Computed values

With rev-vdW-DF2, we obtain for ZrNiCuAl (No. 216) (under biaxial strain of +0.75% in the (001) plane) a computed electronic band gap of 0.00 eV.
With GW (G₀W₀@HSE06), we obtain for SrBi2TiO6 (No. 146) (P = 4 GPa) a computed electronic band gap of 4.10 eV.